First-principles data

crystal, space group, method, remark, largest atomic spin magnetic moment [Bohr magnetons]
CuSiO3, Pmma, r2SCAN+rVV10, not the ground state, 0.695